defect chalcopyrite CdIn2Te4 (I-4) / HSE06 with spin-orbit coupling / ΔEg (smallest vertical gap minus band gap, HSE06 with SOC): 0.00 eV / SOC-induced band gap narrowing (HSE06): 0.32 eV
trigonal Ge6HBr5 (P3m1) / HSE06 with spin-orbit coupling / ΔEg (smallest vertical gap minus band gap, HSE06 with SOC): 0.00 eV / SOC-induced band gap narrowing (HSE06): 0.12 eV
orthorhombic LiPa3S8 (lithium protactinium sulfide) (Amm2) / HSE06 with spin-orbit coupling / ΔEg (smallest vertical gap minus band gap, HSE06 with SOC): 0.11 eV / SOC-induced band gap narrowing (HSE06): 0.19 eV
tetragonal AuCl (gold chloride) (P4_2/ncm) / HSE06 with spin-orbit coupling / ΔEg (smallest vertical gap minus band gap, HSE06 with SOC): 0.07 eV / SOC-induced band gap narrowing (HSE06): 0.14 eV